DFT results

r2SCAN run on Pd7Pt6Cu19 (Fm-3m) finished: shear modulus G = 48.7 GPa, tensile modulus = 135 GPa
r²SCAN+rVV10 run on MgTe (magnesium telluride) (P4/nmm) finished: shear modulus G = 12 GPa, tensile modulus = 28 GPa
r2SCAN run on ZnFe2S4 (Pmn21) finished: shear modulus G = 21 GPa, tensile modulus = 53 GPa
r2SCAN run on CrFeAl10 (P312) finished: shear modulus G = 69 GPa, tensile modulus = 165 GPa